Relaxed structures from a DFT study of a Ga vacancy near the interface of pseudomorphic Al0.25Ga0.75N on GaN(0001)

They can include metastable forms and reference structures, such as a clean host or a free molecule. Learned potentials proposed many of the starting structures, and made any amorphous part.

A periodic cell (Al20Ga139N160, charge -2, net moment 1 μB), relaxed in r2SCAN:
319
Lattice="12.7344 0 0 0 11.0283 0 0 0 25.7721" pbc="T T T"
N 3.181 1.837 0.666
N 6.365 1.837 0.708
N 9.549 1.835 0.662
N 12.733 1.839 0.711
N 1.588 4.593 0.712
N 4.774 4.593 0.709
N 7.955 4.592 0.692
N 11.143 4.593 0.708
N 3.181 7.353 0.713
N 6.364 7.351 0.662
N 9.549 7.353 0.707
N 12.733 7.351 0.668
N 1.591 10.107 0.713
N 4.771 10.107 0.712
N 7.959 10.106 0.71
N 11.139 10.106 0.712
Ga 1.594 0.921 1.329
Ga 4.769 0.921 1.326
Ga 7.962 0.92 1.323
Ga 11.135 0.921 1.325
Ga 3.182 3.669 1.326
Ga 6.368 3.676 1.329
Ga 9.546 3.67 1.316
Ga 12.731 3.675 1.338
Ga 1.585 6.434 1.329
Ga 4.779 6.434 1.324
Ga 7.952 6.431 1.316
Ga 11.144 6.434 1.324
Ga 3.181 9.189 1.34
Ga 6.365 9.182 1.325
Ga 9.548 9.187 1.337
Ga 12.732 9.183 1.328
N 1.591 0.919 3.29
N 4.771 0.919 3.288
N 7.959 0.919 3.286
N 11.138 0.919 3.288
N 3.181 3.672 3.288
N 6.365 3.675 3.29
N 9.548 3.673 3.282
N 12.732 3.675 3.296
N 1.588 6.433 3.29
N 4.775 6.433 3.287
N 7.955 6.432 3.282
N 11.142 6.433 3.287
N 3.181 9.189 3.297
N 6.365 9.187 3.287
N 9.548 9.189 3.295
N 12.732 9.187 3.29
Ga 3.182 1.837 3.927
Ga 6.365 1.837 3.92
Ga 9.548 1.838 3.923
Ga 12.732 1.836 3.923
Ga 1.59 4.594 3.923
Ga 4.774 4.594 3.92
Ga 7.958 4.594 3.918
Ga 11.138 4.594 3.92
Ga 3.182 7.35 3.923
Ga 9.547 7.349 3.92
Ga 6.366 7.35 3.923
Ga 12.731 7.35 3.927
Ga 1.589 10.108 3.924
Ga 4.774 10.108 3.923
Ga 7.956 10.108 3.921
Ga 11.14 10.108 3.923
N 3.182 1.837 5.882
N 6.365 1.837 5.877
N 9.549 1.837 5.879
N 12.732 1.836 5.88
N 1.59 4.594 5.88
N 4.773 4.594 5.878
N 7.957 4.594 5.876
N 11.14 4.594 5.878
N 3.182 7.351 5.88
N 6.365 7.351 5.879
N 9.549 7.35 5.877
N 12.732 7.351 5.882
N 1.589 10.108 5.881
N 4.774 10.108 5.88
N 7.957 10.108 5.878
N 11.141 10.108 5.88
Ga 1.589 0.918 6.521
Ga 4.774 0.918 6.519
Ga 7.956 0.918 6.518
Ga 11.14 0.918 6.519
Ga 3.182 3.675 6.519
Ga 6.365 3.675 6.517
Ga 9.548 3.675 6.518
Ga 12.732 3.675 6.519
Ga 1.59 6.432 6.52
Ga 4.773 6.431 6.519
Ga 7.957 6.431 6.517
Ga 11.139 6.431 6.519
Ga 3.182 9.189 6.52
Ga 6.365 9.189 6.518
Ga 9.548 9.189 6.518
Ga 12.732 9.19 6.52
N 1.589 0.918 8.472
N 4.773 0.918 8.47
N 7.957 0.918 8.469
N 11.141 0.918 8.471
N 3.181 3.675 8.471
N 6.365 3.675 8.471
N 9.549 3.675 8.468
N 12.732 3.675 8.473
N 1.59 6.432 8.471
N 4.773 6.432 8.47
N 7.957 6.432 8.468
N 11.14 6.432 8.47
N 3.181 9.19 8.474
N 6.365 9.189 8.469
N 9.549 9.189 8.472
N 12.732 9.19 8.472
Ga 3.182 1.837 9.115
Ga 6.365 1.836 9.117
Ga 9.548 1.837 9.114
Ga 12.732 1.836 9.118
Ga 1.591 4.594 9.117
Ga 4.773 4.594 9.116
Ga 7.958 4.595 9.115
Ga 11.139 4.594 9.117
Ga 3.182 7.35 9.117
Ga 9.548 7.35 9.117
Ga 6.366 7.351 9.114
Ga 12.732 7.351 9.115
Ga 1.589 10.109 9.119
Ga 4.775 10.109 9.117
Ga 7.956 10.109 9.116
Ga 11.141 10.109 9.118
N 3.182 1.837 11.06
N 6.365 1.834 11.064
N 9.549 1.837 11.058
N 12.732 1.834 11.066
N 1.592 4.596 11.066
N 4.771 4.595 11.063
N 7.96 4.595 11.061
N 11.138 4.595 11.064
N 3.181 7.349 11.065
N 9.549 7.348 11.063
N 6.366 7.351 11.057
N 12.733 7.352 11.06
N 1.587 10.111 11.068
N 4.776 10.11 11.066
N 7.955 10.109 11.063
N 11.143 10.11 11.066
Ga 1.591 0.921 11.72
Ga 4.773 0.919 11.719
Ga 7.959 0.918 11.718
Ga 11.138 0.92 11.719
Ga 3.182 3.674 11.718
Ga 6.367 3.676 11.708
Ga 9.547 3.674 11.72
Ga 12.731 3.676 11.708
Ga 1.588 6.433 11.718
Ga 4.776 6.433 11.716
Ga 7.956 6.431 11.72
Ga 11.141 6.432 11.718
Ga 3.182 9.19 11.708
Ga 6.366 9.187 11.719
Ga 9.547 9.188 11.708
Ga 12.731 9.188 11.719
N 6.367 3.676 13.639
N 12.731 3.675 13.643
N 3.181 9.19 13.645
N 9.548 9.188 13.642
N 1.621 0.938 13.671
N 4.741 0.936 13.666
N 7.989 0.933 13.662
N 11.11 0.936 13.667
N 3.181 3.639 13.665
N 9.547 3.639 13.663
N 7.926 6.448 13.662
N 1.559 6.45 13.667
N 4.804 6.452 13.66
N 11.172 6.45 13.662
N 6.365 9.153 13.666
N 12.732 9.154 13.668
Al 3.185 1.84 14.289
Ga 6.369 1.84 14.302
Al 9.546 1.84 14.291
Ga 12.729 1.84 14.304
Ga 1.589 4.592 14.302
Ga 4.779 4.595 14.301
Ga 7.957 4.594 14.322
Ga 11.135 4.593 14.308
Al 6.368 7.348 14.289
Ga 9.545 7.347 14.308
Al 12.73 7.35 14.284
Ga 3.185 7.351 14.3
Ga 1.59 10.109 14.3
Ga 4.776 10.109 14.304
Ga 7.958 10.107 14.305
Ga 11.136 10.108 14.302
N 3.184 1.841 16.174
N 9.544 1.832 16.164
N 6.371 1.865 16.233
N 12.73 1.875 16.249
N 1.56 4.577 16.244
N 4.803 4.584 16.232
N 7.924 4.574 16.248
N 11.171 4.581 16.238
N 6.359 7.349 16.161
N 0.001 7.354 16.168
N 3.179 7.39 16.244
N 9.554 7.383 16.238
N 1.62 10.095 16.247
N 4.741 10.092 16.246
N 7.987 10.082 16.249
N 11.11 10.09 16.245
Ga 1.597 0.93 16.861
Ga 4.779 0.93 16.873
Ga 7.966 0.923 16.864
Ga 11.12 0.929 16.87
Ga 3.195 3.676 16.873
Al 6.373 3.678 16.907
Ga 9.526 3.675 16.937
Al 12.722 3.683 16.862
Ga 1.583 6.435 16.857
Ga 4.789 6.434 16.86
Ga 7.948 6.414 16.938
Ga 11.14 6.432 16.86
Al 3.183 9.191 16.853
Ga 6.365 9.166 16.869
Al 9.547 9.177 16.863
Ga 12.729 9.182 16.857
N 6.22 3.588 18.706
N 0.025 3.686 18.745
N 3.169 9.184 18.741
N 9.573 9.21 18.746
N 1.622 0.939 18.814
N 4.72 0.916 18.818
N 7.992 0.922 18.813
N 11.13 0.904 18.819
N 9.703 3.539 18.789
N 3.157 3.648 18.819
N 1.557 6.455 18.811
N 4.796 6.46 18.811
N 11.185 6.457 18.81
N 7.918 6.631 18.788
N 0.009 9.143 18.811
N 6.334 9.178 18.819
Al 3.187 1.85 19.403
Al 9.554 1.846 19.4
Ga 6.376 1.878 19.395
Ga 12.722 1.859 19.4
Ga 1.585 4.593 19.41
Ga 4.822 4.581 19.397
Ga 11.113 4.581 19.394
Al 6.381 7.349 19.399
Ga 9.522 7.336 19.392
Al 12.73 7.345 19.408
Ga 3.185 7.353 19.408
Ga 1.595 10.108 19.408
Ga 4.754 10.111 19.411
Ga 7.962 10.094 19.398
Ga 11.144 10.097 19.412
N 3.179 1.84 21.304
N 9.555 1.816 21.307
N 0.002 7.352 21.305
N 6.35 7.362 21.307
N 0 1.878 21.374
N 6.36 1.856 21.378
N 1.556 4.58 21.381
N 4.792 4.58 21.378
N 11.189 4.581 21.375
N 3.178 7.391 21.377
N 9.563 7.398 21.374
N 1.622 10.091 21.375
N 4.73 10.087 21.381
N 7.99 10.083 21.373
N 11.117 10.085 21.381
N 7.929 4.574 21.595
Al 6.337 3.656 21.936
Ga 9.572 3.655 21.917
Ga 7.953 6.459 21.915
Ga 1.595 0.925 21.961
Ga 4.765 0.918 21.96
Ga 7.962 0.918 21.956
Ga 11.138 0.917 21.962
Al -0.001 3.679 21.965
Ga 3.179 3.673 21.961
Ga 1.584 6.436 21.967
Ga 4.781 6.434 21.961
Ga 11.143 6.434 21.959
Ga -0.001 9.179 21.968
Al 3.179 9.187 21.97
Ga 6.361 9.185 21.96
Al 9.552 9.189 21.962
N 1.624 0.937 23.931
N 4.734 0.936 23.932
N 7.992 0.936 23.931
N 11.11 0.935 23.933
N 3.178 3.633 23.933
N 9.559 3.628 23.923
N 0.001 3.674 23.869
N 6.353 3.667 23.862
N 1.554 6.452 23.935
N 4.805 6.453 23.933
N 7.921 6.463 23.921
N 11.178 6.453 23.932
N 0 9.147 23.935
N 3.178 9.188 23.872
N 6.362 9.152 23.932
N 9.55 9.192 23.868
Al 3.181 1.837 24.531
Ga 6.365 1.838 24.514
Al 9.55 1.836 24.524
Ga 12.732 1.841 24.521
Ga 1.586 4.591 24.522
Ga 4.775 4.592 24.516
Ga 7.955 4.592 24.483
Ga 11.142 4.59 24.513
Al 12.731 7.349 24.534
Ga 3.182 7.354 24.523
Al 6.366 7.352 24.524
Ga 9.547 7.354 24.512
Ga 1.592 10.107 24.523
Ga 4.769 10.106 24.52
Ga 7.96 10.106 24.518
Ga 11.137 10.105 24.521

A periodic cell (Al20Ga139N160, charge -2, net moment 1 μB), relaxed in r2SCAN:
319
Lattice="12.7344 0 0 0 11.0283 0 0 0 25.7721" pbc="T T T"
N 3.179 1.837 0.674
N 6.362 1.831 0.726
N 9.548 1.83 0.673
N 12.731 1.839 0.716
N 1.585 4.593 0.719
N 4.766 4.595 0.727
N 7.952 4.591 0.684
N 11.144 4.594 0.716
N 3.177 7.354 0.719
N 6.358 7.354 0.675
N 9.551 7.354 0.716
N 12.732 7.351 0.671
N 1.589 10.108 0.718
N 4.768 10.106 0.72
N 7.957 10.104 0.717
N 11.139 10.106 0.717
Ga 1.591 0.921 1.333
Ga 4.766 0.92 1.335
Ga 7.962 0.918 1.331
Ga 11.133 0.92 1.33
Ga 3.178 3.67 1.336
Ga 6.371 3.679 1.326
Ga 9.539 3.673 1.309
Ga 12.727 3.676 1.343
Ga 1.582 6.434 1.333
Ga 4.776 6.436 1.334
Ga 7.951 6.425 1.309
Ga 11.143 6.434 1.328
Ga 3.179 9.189 1.346
Ga 6.364 9.182 1.332
Ga 9.547 9.186 1.341
Ga 12.73 9.182 1.331
N 1.59 0.918 3.295
N 4.768 0.918 3.298
N 7.958 0.918 3.295
N 11.139 0.918 3.294
N 3.179 3.672 3.298
N 6.364 3.675 3.294
N 9.547 3.673 3.283
N 12.731 3.674 3.302
N 1.586 6.433 3.296
N 4.773 6.434 3.297
N 7.954 6.432 3.283
N 11.142 6.433 3.293
N 3.18 9.189 3.304
N 6.364 9.188 3.295
N 9.548 9.19 3.301
N 12.732 9.187 3.294
Ga 3.18 1.837 3.932
Ga 6.365 1.838 3.921
Ga 9.548 1.84 3.923
Ga 12.731 1.836 3.926
Ga 1.588 4.594 3.927
Ga 4.774 4.593 3.921
Ga 7.957 4.595 3.916
Ga 11.136 4.593 3.919
Ga 3.18 7.35 3.927
Ga 6.367 7.35 3.924
Ga 9.546 7.348 3.919
Ga 12.73 7.351 3.929
Ga 1.587 10.108 3.927
Ga 4.773 10.108 3.927
Ga 7.956 10.109 3.925
Ga 11.14 10.108 3.925
N 3.181 1.837 5.888
N 6.365 1.837 5.881
N 9.549 1.838 5.882
N 12.733 1.837 5.884
N 1.59 4.595 5.885
N 4.773 4.594 5.882
N 7.957 4.594 5.878
N 11.14 4.594 5.88
N 3.181 7.352 5.886
N 6.365 7.351 5.883
N 9.548 7.351 5.88
N 12.732 7.352 5.886
N 1.589 10.109 5.885
N 4.773 10.108 5.885
N 7.957 10.108 5.884
N 11.141 10.109 5.883
Ga 1.589 0.918 6.522
Ga 4.774 0.918 6.52
Ga 7.957 0.919 6.517
Ga 11.14 0.918 6.519
Ga 3.182 3.676 6.52
Ga 6.366 3.676 6.517
Ga 9.548 3.676 6.516
Ga 12.731 3.676 6.519
Ga 1.59 6.432 6.521
Ga 4.774 6.432 6.518
Ga 7.957 6.431 6.516
Ga 11.139 6.432 6.517
Ga 3.181 9.19 6.522
Ga 6.365 9.189 6.519
Ga 9.549 9.188 6.518
Ga 12.732 9.19 6.521
N 1.59 0.918 8.475
N 4.774 0.919 8.474
N 7.957 0.919 8.471
N 11.142 0.919 8.472
N -0.001 3.676 8.475
N 3.182 3.676 8.474
N 6.366 3.676 8.473
N 9.55 3.676 8.47
N 1.591 6.433 8.474
N 4.774 6.433 8.472
N 7.958 6.433 8.47
N 11.141 6.433 8.471
N -0.001 9.191 8.474
N 3.182 9.191 8.477
N 6.365 9.19 8.472
N 9.55 9.19 8.473
Ga 3.182 1.838 9.115
Ga 6.366 1.837 9.115
Ga 9.55 1.838 9.112
Ga 12.733 1.837 9.116
Ga 1.591 4.596 9.116
Ga 4.774 4.595 9.115
Ga 7.959 4.596 9.113
Ga 11.14 4.596 9.114
Ga 3.182 7.351 9.116
Ga 6.367 7.352 9.112
Ga 9.55 7.351 9.113
Ga 12.733 7.352 9.113
Ga 1.589 10.11 9.119
Ga 4.776 10.11 9.116
Ga 7.957 10.11 9.113
Ga 11.142 10.11 9.116
N 0.001 1.836 11.066
N 3.183 1.838 11.062
N 6.367 1.836 11.065
N 9.551 1.838 11.058
N 1.594 4.597 11.066
N 4.773 4.596 11.065
N 7.962 4.597 11.061
N 11.141 4.596 11.063
N 0.001 7.353 11.06
N 3.182 7.351 11.066
N 6.367 7.353 11.058
N 9.551 7.35 11.062
N 1.589 10.112 11.07
N 4.777 10.111 11.067
N 7.957 10.11 11.062
N 11.145 10.111 11.065
Ga 1.593 0.922 11.719
Ga 4.774 0.92 11.716
Ga 7.961 0.918 11.712
Ga 11.141 0.92 11.715
Ga -0.001 3.676 11.704
Ga 3.183 3.675 11.715
Ga 6.369 3.677 11.703
Ga 9.551 3.675 11.714
Ga 1.59 6.435 11.716
Ga 4.777 6.436 11.711
Ga 7.958 6.434 11.713
Ga 11.144 6.434 11.713
Ga -0.001 9.189 11.717
Ga 3.184 9.191 11.707
Ga 6.368 9.189 11.714
Ga 9.55 9.19 11.703
N 0.002 3.676 13.641
N 6.37 3.678 13.64
N 3.184 9.192 13.646
N 9.551 9.192 13.639
N 1.623 0.939 13.672
N 4.743 0.938 13.666
N 7.991 0.934 13.659
N 11.114 0.937 13.663
N 3.183 3.641 13.666
N 9.553 3.64 13.658
N 1.562 6.452 13.667
N 4.804 6.454 13.658
N 7.929 6.453 13.658
N 11.177 6.453 13.657
N 0.001 9.155 13.668
N 6.367 9.157 13.663
Al 3.186 1.841 14.286
Ga 6.372 1.837 14.29
Al 9.551 1.839 14.282
Ga 12.731 1.841 14.302
Ga 1.59 4.595 14.3
Ga 4.778 4.599 14.289
Ga 7.967 4.599 14.305
Ga 11.142 4.597 14.299
Ga 3.185 7.354 14.299
Al 6.369 7.352 14.281
Ga 9.552 7.352 14.299
Al 12.732 7.352 14.283
Ga 1.591 10.111 14.3
Ga 4.778 10.109 14.301
Ga 7.961 10.107 14.302
Ga 11.139 10.11 14.301
N 3.188 1.844 16.174
N 9.548 1.826 16.152
N 6.373 1.871 16.231
N 12.733 1.877 16.248
N 1.565 4.579 16.245
N 4.808 4.584 16.23
N 7.937 4.581 16.237
N 11.182 4.585 16.227
N 0.005 7.355 16.168
N 3.182 7.393 16.246
N 6.356 7.355 16.151
N 9.561 7.388 16.226
N 1.623 10.097 16.248
N 4.744 10.097 16.246
N 7.989 10.084 16.247
N 11.113 10.09 16.244
Al 6.389 3.688 16.822
Ga 1.598 0.931 16.863
Ga 4.779 0.929 16.865
Ga 7.975 0.922 16.861
Ga 11.124 0.928 16.872
Ga 3.193 3.678 16.865
Ga 9.549 3.669 16.913
Al 12.725 3.684 16.863
Ga 1.584 6.439 16.86
Ga 4.792 6.443 16.858
Ga 7.954 6.433 16.916
Ga 11.142 6.433 16.861
Al 3.185 9.196 16.855
Ga 6.37 9.169 16.871
Al 9.551 9.177 16.864
Ga 12.731 9.182 16.861
N 6.177 3.568 18.672
N 0.032 3.686 18.745
N 3.178 9.198 18.742
N 9.573 9.202 18.746
N 1.632 0.944 18.815
N 4.74 0.946 18.816
N 8 0.924 18.811
N 11.135 0.899 18.819
N 9.704 3.527 18.755
N 3.19 3.653 18.817
N 1.562 6.458 18.813
N 4.799 6.469 18.81
N 11.181 6.453 18.807
N 7.904 6.63 18.757
N 0.013 9.142 18.812
N 6.336 9.187 18.819
Ga 6.402 1.832 19.442
Al 9.566 1.849 19.407
Al 3.191 1.853 19.417
Ga 12.725 1.858 19.408
Ga 1.586 4.597 19.419
Ga 4.794 4.63 19.445
Ga 11.097 4.577 19.403
Ga 9.509 7.318 19.402
Al 12.726 7.342 19.414
Ga 3.183 7.367 19.418
Al 6.388 7.357 19.408
Ga 1.594 10.111 19.416
Ga 4.762 10.12 19.422
Ga 7.972 10.089 19.408
Ga 11.143 10.091 19.421
N 3.182 1.842 21.309
N 9.555 1.821 21.307
N 0 7.35 21.308
N 6.353 7.364 21.308
N 0 1.877 21.375
N 6.363 1.866 21.39
N 1.558 4.578 21.381
N 4.799 4.581 21.391
N 11.179 4.576 21.373
N 3.179 7.393 21.38
N 9.552 7.391 21.374
N 1.622 10.092 21.378
N 4.732 10.095 21.384
N 7.99 10.087 21.377
N 11.114 10.084 21.385
N 7.907 4.564 21.586
Ga 9.511 3.685 21.918
Ga 7.948 6.393 21.919
Ga 1.594 0.927 21.97
Ga 4.769 0.924 21.979
Ga 7.972 0.924 21.973
Ga 11.131 0.922 21.969
Ga 3.182 3.674 21.979
Al 6.385 3.686 21.982
Al 12.722 3.68 21.968
Ga 1.581 6.437 21.973
Ga 4.79 6.442 21.977
Ga 11.132 6.427 21.961
Al 3.18 9.191 21.977
Ga 6.367 9.179 21.97
Al 9.547 9.178 21.968
Ga 12.73 9.177 21.973
N 1.623 0.937 23.936
N 4.729 0.932 23.942
N 7.99 0.936 23.942
N 11.11 0.932 23.938
N 3.171 3.634 23.942
N 9.571 3.618 23.944
N 0 3.674 23.871
N 6.323 3.652 23.904
N 1.553 6.452 23.939
N 4.804 6.453 23.944
N 7.918 6.48 23.945
N 11.175 6.452 23.935
N -0.001 9.146 23.939
N 3.176 9.187 23.876
N 6.359 9.155 23.939
N 9.55 9.193 23.872
Ga 7.952 4.591 24.438
Al 3.178 1.837 24.541
Ga 6.359 1.836 24.536
Al 9.551 1.84 24.534
Ga 12.728 1.843 24.524
Ga 1.579 4.591 24.528
Ga 4.769 4.589 24.537
Ga 11.135 4.587 24.518
Al 12.726 7.347 24.537
Ga 3.18 7.353 24.53
Al 6.369 7.353 24.536
Ga 9.54 7.352 24.518
Ga 1.59 10.106 24.529
Ga 4.767 10.105 24.529
Ga 7.96 10.105 24.524
Ga 11.135 10.104 24.524

A periodic cell (Al20Ga139N160, charge +3), relaxed in r2SCAN:
319
Lattice="12.7344 0 0 0 11.0283 0 0 0 25.7721" pbc="T T T"
N 9.539 1.858 0.64
N 3.172 1.845 0.669
N 12.722 1.847 0.713
N 6.357 1.855 0.696
N 1.575 4.602 0.715
N 4.769 4.599 0.7
N 7.947 4.601 0.689
N 11.123 4.597 0.688
N 3.17 7.362 0.717
N 6.36 7.358 0.657
N 9.533 7.359 0.699
N 12.719 7.359 0.668
N 1.58 10.115 0.715
N 4.763 10.117 0.715
N 7.95 10.119 0.713
N 11.127 10.117 0.712
Ga 4.761 0.932 1.347
Ga 7.954 0.937 1.338
Ga 11.12 0.933 1.343
Ga 3.173 3.677 1.347
Ga 9.536 3.679 1.346
Ga 4.771 6.442 1.343
Ga 7.94 6.441 1.346
Ga 11.131 6.44 1.34
Ga 6.356 9.19 1.347
Ga 1.586 0.928 1.353
Ga 6.356 3.685 1.356
Ga 12.717 3.684 1.356
Ga 1.573 6.444 1.354
Ga 3.172 9.199 1.364
Ga 9.538 9.195 1.359
Ga 12.721 9.192 1.352
N 1.585 0.925 3.299
N 4.769 0.926 3.295
N 7.954 0.927 3.288
N 11.13 0.926 3.292
N 3.177 3.68 3.294
N 6.362 3.682 3.299
N 9.541 3.679 3.291
N 12.723 3.682 3.3
N 1.581 6.439 3.299
N 4.771 6.438 3.292
N 7.949 6.436 3.292
N 11.134 6.436 3.289
N 3.176 9.196 3.306
N 6.361 9.192 3.294
N 9.543 9.192 3.302
N 12.726 9.193 3.298
Ga 3.178 1.843 3.941
Ga 6.362 1.843 3.938
Ga 9.543 1.843 3.942
Ga 12.725 1.842 3.938
Ga 1.585 4.599 3.937
Ga 4.768 4.601 3.937
Ga 7.953 4.6 3.94
Ga 11.133 4.6 3.939
Ga 3.177 7.356 3.938
Ga 6.36 7.356 3.94
Ga 9.543 7.354 3.938
Ga 12.725 7.356 3.941
Ga 1.584 10.114 3.941
Ga 4.77 10.115 3.938
Ga 7.951 10.116 3.935
Ga 11.135 10.115 3.937
N 3.182 1.84 5.892
N 6.366 1.84 5.892
N 9.548 1.841 5.895
N 12.731 1.84 5.893
N 1.589 4.596 5.892
N 4.774 4.597 5.891
N 7.958 4.596 5.894
N 11.138 4.596 5.893
N 3.182 7.353 5.891
N 6.366 7.354 5.893
N 9.548 7.352 5.892
N 12.73 7.353 5.894
N 1.589 10.111 5.894
N 4.774 10.111 5.891
N 7.956 10.113 5.889
N 11.139 10.112 5.891
Ga 1.59 0.92 6.525
Ga 4.774 0.92 6.525
Ga 7.957 0.92 6.528
Ga 11.14 0.92 6.527
Ga 3.182 3.677 6.525
Ga 6.365 3.678 6.527
Ga 9.548 3.677 6.53
Ga 12.732 3.678 6.527
Ga 1.59 6.434 6.525
Ga 4.773 6.434 6.525
Ga 7.956 6.434 6.528
Ga 11.14 6.434 6.527
Ga 3.183 9.191 6.526
Ga 6.365 9.193 6.525
Ga 9.547 9.192 6.524
Ga 12.732 9.192 6.525
N 1.596 0.918 8.485
N 4.778 0.917 8.485
N 7.962 0.916 8.49
N 11.143 0.917 8.489
N 0.002 3.676 8.491
N 3.188 3.674 8.484
N 6.37 3.675 8.492
N 9.553 3.674 8.494
N 1.596 6.432 8.485
N 4.777 6.432 8.484
N 7.96 6.43 8.49
N 11.144 6.43 8.489
N 0.002 9.189 8.484
N 3.187 9.189 8.488
N 6.369 9.189 8.486
N 9.551 9.189 8.486
Ga 0.005 1.833 9.109
Ga 3.188 1.837 9.112
Ga 6.368 1.834 9.111
Ga 9.553 1.834 9.115
Ga 1.6 4.595 9.11
Ga 4.776 4.596 9.112
Ga 7.963 4.593 9.116
Ga 11.145 4.594 9.116
Ga 3.188 7.35 9.114
Ga 0.005 7.351 9.108
Ga 6.366 7.352 9.11
Ga 9.553 7.351 9.109
Ga 1.595 10.108 9.111
Ga 4.779 10.109 9.115
Ga 7.959 10.106 9.115
Ga 11.146 10.105 9.11
N 0.01 1.828 11.077
N 3.195 1.836 11.077
N 6.373 1.83 11.079
N 9.556 1.831 11.092
N 1.608 4.592 11.078
N 4.78 4.595 11.079
N 7.97 4.59 11.095
N 11.148 4.591 11.095
N 0.009 7.348 11.073
N 3.194 7.345 11.082
N 6.37 7.348 11.075
N 9.556 7.347 11.077
N 1.598 10.106 11.077
N 4.786 10.108 11.083
N 7.961 10.102 11.086
N 11.15 10.1 11.079
Ga 1.607 0.914 11.699
Ga 4.782 0.915 11.709
Ga 7.956 0.909 11.701
Ga 11.157 0.906 11.692
Ga 0.021 3.667 11.678
Ga 3.197 3.671 11.707
Ga 6.365 3.667 11.682
Ga 9.56 3.666 11.699
Ga 1.601 6.43 11.7
Ga 4.784 6.429 11.711
Ga 7.96 6.439 11.69
Ga 11.151 6.441 11.691
Ga 0.011 9.185 11.698
Ga 3.192 9.187 11.692
Ga 6.369 9.181 11.709
Ga 9.556 9.184 11.694
N 0.031 3.663 13.646
N 6.369 3.666 13.649
N 1.641 0.933 13.673
N 4.765 0.935 13.69
N 7.986 0.922 13.685
N 11.133 0.914 13.672
N 3.207 3.637 13.686
N 9.568 3.629 13.732
N 1.573 6.444 13.675
N 4.819 6.441 13.694
N 7.932 6.453 13.671
N 11.18 6.459 13.678
N 0.014 9.149 13.674
N 6.372 9.139 13.689
N 3.197 9.187 13.652
N 9.556 9.174 13.662
Al 9.565 1.782 14.216
Ga 7.935 4.609 14.208
Ga 11.203 4.611 14.208
Ga 0.021 1.822 14.265
Al 3.2 1.833 14.269
Ga 6.374 1.842 14.296
Ga 1.622 4.593 14.274
Ga 4.791 4.589 14.298
Al 6.374 7.343 14.284
Ga 9.547 7.341 14.284
Al 0.02 7.353 14.258
Ga 3.194 7.352 14.276
Ga 1.607 10.106 14.27
Ga 4.785 10.106 14.282
Ga 7.96 10.089 14.277
Ga 11.154 10.084 14.272
N 3.206 1.835 16.174
N 9.57 1.794 16.164
N 0.013 1.859 16.241
N 1.588 4.569 16.248
N 7.958 4.566 16.223
N 11.214 4.577 16.241
N 0.009 7.343 16.165
N 6.396 7.318 16.207
N 3.193 7.39 16.245
N 1.633 10.089 16.239
N 11.109 10.062 16.25
N 6.396 1.91 16.297
N 4.858 4.569 16.289
N 9.531 7.346 16.282
N 4.765 10.095 16.256
N 7.996 10.076 16.251
Ga 9.585 3.658 16.371
Ga 1.623 0.915 16.834
Ga 4.791 0.929 16.847
Ga 7.961 0.897 16.822
Ga 11.173 0.886 16.815
Al 0.039 3.654 16.813
Ga 3.217 3.662 16.836
Ga 1.601 6.433 16.832
Ga 4.775 6.438 16.849
Ga 11.162 6.445 16.814
Ga 0.019 9.178 16.822
Al 3.195 9.195 16.835
Ga 6.371 9.164 16.839
Al 9.544 9.161 16.84
Al 6.434 3.713 16.888
Ga 7.952 6.372 16.885
N 0.024 3.649 18.716
N 9.519 9.104 18.744
N 3.192 9.218 18.731
N 7.987 0.906 18.785
N 11.134 0.898 18.782
N 1.647 0.952 18.797
N 4.806 0.991 18.811
N 3.242 3.642 18.8
N 1.55 6.449 18.798
N 4.757 6.471 18.805
N 11.174 6.459 18.784
N 6.366 9.095 18.801
N 0.018 9.155 18.786
N 6.582 3.91 18.887
N 7.819 6.17 18.946
Ga 0.027 1.817 19.424
Al 3.211 1.846 19.415
Ga 6.43 1.892 19.444
Ga 1.664 4.6 19.413
Ga 4.785 4.656 19.447
Al 6.29 7.311 19.45
Ga 9.518 7.262 19.444
Al 0.028 7.387 19.407
Ga 3.159 7.392 19.418
Ga 7.929 10.024 19.421
Ga 11.147 10.014 19.41
Ga 1.612 10.125 19.412
Ga 4.782 10.121 19.413
Al 9.559 1.436 19.514
N 7.824 4.671 19.461
Ga 11.474 4.759 19.501
N 7.819 4.637 21.039
N 9.535 1.845 21.273
N 3.172 1.85 21.294
N 11.155 4.582 21.337
N 6.315 7.378 21.309
N 12.708 7.357 21.285
N 6.361 1.893 21.364
N 12.724 1.877 21.359
N 1.531 4.582 21.354
N 4.756 4.604 21.373
N 3.151 7.408 21.365
N 9.524 7.387 21.363
N 1.607 10.1 21.36
N 4.728 10.109 21.359
N 7.975 10.1 21.36
N 11.088 10.095 21.352
Al 6.304 3.696 21.917
Ga 9.492 3.699 21.859
Ga 7.899 6.474 21.932
Ga 1.599 0.924 21.988
Ga 4.747 0.933 21.984
Ga 7.925 0.92 22.005
Ga 11.154 0.919 22.002
Al 0.001 3.66 21.997
Ga 3.153 3.671 21.995
Ga 1.565 6.447 21.988
Ga 4.734 6.46 22.005
Ga 11.129 6.474 22.005
Al 3.166 9.206 21.984
Ga 6.335 9.203 21.996
Al 9.53 9.198 21.984
Ga 12.728 9.192 21.988
N 6.365 3.701 23.8
N 9.508 3.659 23.816
N 1.612 0.949 23.927
N 7.979 0.948 23.922
N 11.091 0.949 23.922
N 4.73 0.954 23.922
N 3.164 3.645 23.93
N 12.712 3.683 23.861
N 7.901 6.447 23.873
N 1.537 6.462 23.926
N 4.785 6.467 23.934
N 11.159 6.46 23.923
N 3.169 9.204 23.865
N 6.353 9.162 23.93
N 9.533 9.196 23.858
N 12.716 9.159 23.925
Ga 6.351 1.866 24.53
Al 9.531 1.86 24.523
Ga 4.766 4.604 24.533
Ga 7.934 4.604 24.526
Ga 11.117 4.596 24.521
Al 6.347 7.36 24.542
Ga 9.525 7.361 24.534
Al 3.17 1.847 24.556
Ga 12.724 1.849 24.553
Ga 1.571 4.605 24.552
Ga 3.161 7.373 24.553
Al 12.72 7.362 24.557
Ga 1.582 10.116 24.55
Ga 4.755 10.12 24.551
Ga 7.949 10.112 24.552
Ga 11.12 10.11 24.55
